We ran r2SCAN on Cu diffusion by exchange with a vacancy in tungsten (Im-3m) (on W's site, paired with a vacancy of W) (remark: not checked against measurements) and found that its 3D migration barrier is 1.94 eV, its highest saddle-point energy for solute jumps, relative to the most stable solute–vacancy pair is 0.58 eV and its impurity–vacancy binding energy (positive if attractive) is 0.26 eV.
When an O atom (neighbours Ga at 1.82 Å (which has 5 O), In at 2.04 Å (5 O), In at 2.12 Å (6 O); 2.85 Å from the defect) at interstitial H (charge -1; as H on metal; nearest metals In at 2.0 Å, In at 2.0 Å, In at 2.8 Å, In at 2.9 Å and In at 3.0 Å) in amorphous In-Ga-Zn-O (In:Ga:Zn = 3:1:1) is calculated with LAK on r²SCAN geometries (remark: such values missed their lab check; a learned potential made the glass; usually not the lowest form at this charge; includes a lasting rearrangement of the glass; the sign means little, as η is near 1), the ¹⁷O quadrupole coupling constant (C_Q) is 4.25 MHz and the asymmetry parameter of the nuclear quadrupole interaction is 0.96.
We ran ωB97X-D3(BJ) on gaseous SiH2FBr⁺ (doublet, cation of: bromofluorosilane) and found that its vibrational zero-point energy is 0.549 eV, its lowest vibrational frequency in the harmonic approximation is 175 cm-1 and its highest normal-mode frequency (harmonic) is 2347 cm-1.
We ran transition-state theory on HSE06-D3(BJ)//r²SCAN+rVV10 with a ωB97M-V cluster correction on the etch step (*Si)SiHCl2 → *SiH + SiCl2(g) (SiCl2 leaving) on H-covered Si(111) with one adatom bound to each topmost Si (1.15 nm² cell) (remark: r2SCAN+rVV10 missed its lab check on barriers) and found that its log₁₀[k(25 °C)/s⁻¹] for the barrier-crossing step is -21.1, its log₁₀[k(250 °C)/s⁻¹] for the barrier-crossing step is -6.5 and its log₁₀[k(600 °C)/s⁻¹] for the barrier-crossing step is 1.3.
We ran optB86b-vdW on r²SCAN geometries on Ta migration by the interstitial mechanism in TiSi2 (Fddd) (axes a < b < c) (remark: not checked against measurements; a lower, disordered structure isn't counted) and found that its E<sub>m</sub> along [101] is 1.44 eV, its 3D migration barrier is 1.61 eV, its solution energy at the highest saddle point, relative to bulk Ta is 4.25 eV, its energy of the true interstitial relative to the lowest-energy configuration, in which it occupies a host site is 0.38 eV and its diffusion barrier between interstitial sites, excluding paths that rest on a host atom's site is 1.24 eV.
When a Ga atom (in CH4GaO; bonded to O and C, and to 2 O of the surface) of the adsorbed product of the step O-GaMe2* + H2O → O-GaMe(OH)* + CH4 (earlier: GaMe3 binds at O-H and loses Me as CH4) on α-cristobalite SiO2(101) with 4.9 single silanols per nm² (coverage 0.61 per nm²) is calculated with PBEsol ΔSCF on r²SCAN+rVV10 geometries (remark: its lab check passed, but had no case like this; its calibration, in a metal, may not carry over; the product may have lower forms), the Ga 2p3/2 XPS binding energy referred to the vacuum level of the surface before adsorption and calibrated to a single measured peak is 1123.49 eV.
When one O2 molecule on free-standing pristine monolayer 1H-MoS2 (in its physisorption well) is calculated with rev-vdW-DF2 on r²SCAN+rVV10 geometries, the total m<sub>spin</sub> is 2 μ_B.
When the coherent (111) twin boundary in boron arsenide (F-43m) (a rotation twin, under 3% tensile strain along the plane's normal, counting the work against that constant stress, repeated every 34 Å) is calculated with HSE06 on r²SCAN geometries (remark: not checked against measurements; a shift away from the gap comes only from the repetition), the computed band-gap shrinkage is -0.046 eV, the ΔE<sub>v</sub> relative to the perfect crystal is 0.020 eV and the E<sub>CBM</sub> − E<sub>CBM</sub>(perfect crystal) is 0.065 eV.
We ran r²SCAN + dilute-defect thermodynamics on niobium trialuminide (I4/mmm) (0.2 at.% excess Al, D022 structure) (remark: this method missed its lab check on diffusion in compounds; uses lower magnetic states in which it wasn't relaxed) and found that its Q<sub>eff</sub> ∥ c (300 °C, Nb antisite-vacancy pair, formation + migration) is 8.38 eV.
We ran LAK on r²SCAN geometries on a Zn atom (bonded to 3 O; to 4 O without the defect; 3.26 Å from the defect) at an O vacancy holding two H (charge +2; as one H on metal and a hydroxyl; the missing O was bonded to 2 In and 1 Zn; nearest metals In at 2.0 Å, Zn at 2.5 Å, Zn at 2.8 Å, Zn at 3.7 Å and Ga at 4.0 Å) in low-density amorphous InGaZnO<sub>4</sub> (4.75 g/cm³) (remark: such values missed their lab check; a learned potential made the glass; includes a lasting rearrangement of the glass) and found that its ⁶⁷Zn quadrupole coupling constant (C_Q) is 51.7 MHz.
We ran RPBE//rev-vdW-DF2 on BH<sub>3</sub>* + Cl* → BH<sub>2</sub>* + HCl* on Mo(110) predosed to 8.9 Cl per nm² (1.12 nm² cell) (remark: not checked against measurements; the layer rearranges into a higher form than its reference, and a lower one may exist) and found that its reaction energy for separately adsorbed reactants and products is -0.41 eV.
We ran r²SCAN+rVV10 on In-doped wurtzite GaN with In on 4.17% of cation sites (stress-free, one quasi-random Ga46In2N48 cell, uniform polarization reversal through the layered hexagonal structure) and found that its transition-state cell volume normalized per cation site is 22.52 Å^3, its transition-state c/a ratio is 1.424 and its computed bandgap energy (at the transition state) is 1.80 eV.
When a substrate-free ZrO<sub>2</sub> film with a thickness of 8 cation layers, cut parallel to the (101) plane of the polar Pca21 crystal (polar axis c, with 1 H2O taken up on each face per 37 Å² cell) is calculated with r²SCAN+rVV10 (remark: not checked against measurements; it may have no barrier to the lower form; only metastable), the cation interlayer relaxation Δd_1,2 vs. bulk (counted from the P+ surface) is -15.9 %, the cation interlayer relaxation Δd_2,3 vs. bulk (counted from the P+ surface) is 5.0 %, the cation interlayer relaxation Δd_3,4 vs. bulk (counted from the P+ surface) is -1.0 %, the cation interlayer relaxation Δd_4,5 vs. bulk (counted from the P+ surface) is 1.8 %, the cation interlayer relaxation Δd_5,6 vs. bulk (counted from the P+ surface) is -0.1 % and the cation interlayer relaxation Δd_6,7 vs. bulk (counted from the P+ surface) is 6.7 %.
When LaIr<sub>3</sub>B<sub>2</sub> (P6/mmm) (r2SCAN structure) is calculated with PBEsol + Boltzmann transport with a constant mean free path (remark: not checked against measurements), the transverse orbital magnetoresistance Δρ/ρ at Bλ = 100 T nm (averaged over three axes) is 1.4 %, the transverse orbital magnetoresistance Δρ/ρ at Bλ = 1000 T nm (averaged over three axes) is 52 %, the orbital contribution to the longitudinal magnetoresistance at Bλ = 100 T nm, averaged over x, y and z is 0.49 % and the orbital contribution to the longitudinal magnetoresistance at Bλ = 1000 T nm, averaged over x, y and z is 9.2 %.
We ran PBEsol on rescaled r²SCAN geometries on H at a vacancy trap on the Si sublattice of palladium silicide (P-62m) (the lowest of the inequivalent Si sites) (remark: not checked against measurements) and found that its log10 of the vacancy-to-host-atom ratio at which half of the hydrogen is trapped at 100 °C is -10.6, its log10 of the vacancy-to-host-atom ratio at which half of the hydrogen is trapped at 400 °C is -6.0 and its log10 of the vacancy-to-host-atom ratio at which half of the hydrogen is trapped at 800 °C is -3.9.
We ran PBE0-D3(BJ) on the gas-phase reaction AsH2(NiPr2) → AsH + HNiPr2 (remark: not checked against measurements) and found that its enthalpy of reaction at 298 K is 112.6 kJ mol⁻¹ and its ΔS(298 K, 1 bar) for the reaction is 160 J/(mol K).
We ran transition-state theory on r²SCAN+rVV10 on the etch step *RhF + *F → RhF2(g) (the Rh is an adatom, and takes F from the terrace) on (111) surface of rhodium carrying 4.0 F per nm² on the terrace (0.99 nm² cell) (remark: not checked against measurements; its electronic state is in doubt; r2SCAN+rVV10's magnetism here may be an artefact; the products lie above the transition state; the saddle may be that of another motion) and found that its log10 of the first-order rate constant k (s⁻¹) for crossing the barrier at 25 °C is 8.5, its log10 of the first-order rate constant k (s⁻¹) for crossing the barrier at 250 °C is 10.2 and its log10 of the first-order rate constant k (s⁻¹) for crossing the barrier at 600 °C is 11.1.
We ran LAK on r²SCAN geometries on a Ga atom (with a share of the trapped electrons; neighbours O at 1.88, 1.91 and 2.07 Å; nearest metal In at 2.81 Å; 1.28 Å from the defect) at an O vacancy (charge 0; the missing O was bonded to 1 In and 3 Ga; nearest metals Ga at 1.3 Å, In at 2.2 Å, Ga at 2.4 Å, Ga at 3.0 Å and In at 3.5 Å) in non-crystalline In-Ga oxide of metal composition In:Ga = 1:5 (remark: such values missed their lab check; a learned potential made the glass) and found that its gallium-71 quadrupolar coupling C_Q is 34.6 MHz and its asymmetry parameter of the nuclear quadrupole interaction is 0.60.
When tricarbonyl(1,3-cyclohexadiene)ruthenium adsorbed on a full inhibitor layer of butanethiol (bound by BuSH → C4H9S* + ½ H2; 5.7 per nm²) on bare Ru(0001) slab (1.57 nm² cell) is calculated with optB88-vdW//r²SCAN+rVV10 (remark: not checked against measurements), the molecular adsorption energy (negative if bound) is -0.61 eV.
We ran r2SCAN on wurtzite AlN with 12.5% Sr and 12.5% Zr on the cation sublattice (stress-free, one quasi-random Al36Sr6Zr6N48 cell) and found that its longitudinal bulk acoustic wave velocity along the c axis, open circuit is 8.37 km/s.
We ran r²SCAN with semicore states on an O atom (bonded to 1 In and 3 Zn at 1.95 to 2.19 Å) in amorphous In-Ga-Zn-O (In:Ga:Zn = 2:1:3) (defect-free, quenched sample 2) (remark: such values missed their lab check; a learned potential made the glass) and found that its ¹⁷O quadrupole coupling constant (C_Q) is -1.18 MHz.
When aqueous [Hf(C2H5O2)(OH)3(H2O)] (distorted octahedral, singlet, ligand bound by 1 alcohol O and 1 alcohol OH, protonated at coordinated alcohol O; ligand, in any protonation state: ethylene glycol) is calculated with B3LYP-D4/C-PCM with no outer waters, the bond length r(O-H) at the H bearing the most positive charge is 0.971 Å, the zero-point vibrational energy (ZPVE) is 356.8 kJ mol⁻¹ and the coordination number of Hf is 6.
We ran HSE06 on a Fe substitutional on Si in sinoite (disilicon dinitride oxide) (charge -2, spin 2, about C1 symmetry, nucleus: Si with 1 O at 1.56 Å and 3 N at 1.74 to 1.75 Å, 3.13 Å from the atom with the most spin) (remark: the isotropic part lacks core polarization) and found that its smallest-magnitude principal value of the ²⁹Si hyperfine tensor is -4.89 MHz, its ²⁹Si principal hyperfine coupling constant (intermediate in magnitude) is -4.95 MHz and its ²⁹Si HF tensor principal value A<sub>ii</sub> (largest in magnitude) is -6.70 MHz.
We ran r2SCAN on Si (Fd-3m) doped with 0.781 at.% substitutional Al (3.9×10²⁰ cm⁻³) (periodic array of neutral dopants, at the undoped r2SCAN lattice, no spin-orbit coupling) (remark: not checked against measurements) and found that its energy of the VBM above the Fermi level for the undoped host at the same hole concentration, assuming rigid bands is 0.164 eV and its g(E<sub>F</sub>) of the undoped host in the rigid-band model at equal hole concentration is 3.6e+21 per eV per cm³.
We ran LC-ωPBE-D3(BJ)/SMD//B3LYP-D4 on the hydrolytic cleavage in water, aided by HF, of the silicon–fluorine bond of fluorinated SiO<sub>2</sub> modeled as a Si(OSiH<sub>3</sub>)<sub>2</sub>(OH)–F cluster (3 further explicit waters, etchant at 1 mol/L, associative path) (remark: this method missed its lab check; the change with temperature is unreliable) and found that its common logarithm of the transition-state theory (TST) rate per bond per second in 1 molar etchant at 80 °C is -0.5.
When a free-standing (100) film of 8 cation layers cut from tetragonal (P42/nmc) Hf0.5Zr0.5O2 (indexed on a 3.6 × 3.6 × 5.2 Å cell, Hf and Zr in alternate planes, in-plane lattice relaxed, with areas as cut, bare) is calculated with r²SCAN on r²SCAN+rVV10 geometries (remark: not checked against measurements), the ΔE<sub>bulk</sub> of the parent phase relative to the m-phase (P21/c) is 113.7 meV per cation.
When the loss of one H atom from adsorbed SiH<sub>2</sub>I to the Ni/Si-terminated NiSi(111) surface, leaving SiHI* and H* is calculated with r²SCAN+rVV10//rev-vdW-DF2 (remark: the same calculation in rev-vdW-DF2 missed its lab check), the reaction barrier measured from the adsorbed reactant is 0.36 eV.
When Ar at a vacancy trap on the Cu sublattice of copper dialuminide (I4/mcm) (Ar next to 11 Al and 3 Cu, one Al atom moved from its own site to a site of Cu) is calculated with r2SCAN, the QTAIM atomic charge q(Ar) is -0.24 e and the V<sub>Bader</sub>(Ar) is 17.7 Å^3.
When the reaction [C4H4N]* + HfCl4 → Cl* + [C4H4N]HfCl3 at a full inhibitor layer of pyrrole (bound by pyrrole + OH* → C4H4N* + H2O; 3.3 per nm²) on non-crystalline HfO<sub>2</sub> with 6.7 surface OH groups per square nanometer (1.19 nm² cell, gas at 10 Pa) is calculated with transition-state theory on rev-vdW-DF2//r²SCAN+rVV10 (remark: not checked against measurements; from a constrained structure, not a true saddle; one patch of a glass that a learned potential made; the products lie above the transition state; with estimated vibrations), the Arrhenius activation energy of the surface reaction starting from the adsorbed state at 250 °C is 0.54 eV, the log10 of the forward rate constant from the adsorbed state (s⁻¹) at 250 °C is 7.9 and the log10 of the reaction probability per impingement at T = 250 °C is -2.7.
We ran BEEF-vdW on rescaled rev-vdW-DF2 geometries on Rh in place of one Si atom 6.1 Å below the Si-terminated CoSi2(111) surface (remark: the same calculation in rev-vdW-DF2 missed its lab check on pure metals; the thin clean slab is slightly more stable with its upper planes slid) and found that its formation energy of substitutional Rh on the Si site (referenced to the elemental solids) is 0.29 eV.
When an extra Ru atom in H-free amorphous silicon oxycarbide with 9% C (mean over cells' lowest sites) is calculated with r2SCAN (remark: not checked against measurements; the glass is a bond-switching model), the (+2/+1) charge transition level above the VBM is 0.92 eV, the (+1/0) charge transition level above the VBM is 1.72 eV and the acceptor ionization energy (0/-1) is 3.60 eV.
We ran LC-ωPBE-D3(BJ)/SMD//B3LYP-D4 with no outer waters on the aqueous conversion of [FeF5(H2O)]²⁻ (octahedral, sextet) to [FeF5]²⁻ (trigonal bipyramidal, sextet) (balanced by liquid water) (remark: not checked against measurements) and found that its standard-state Gibbs free energy change (25 °C) is -11.6 kJ mol⁻¹.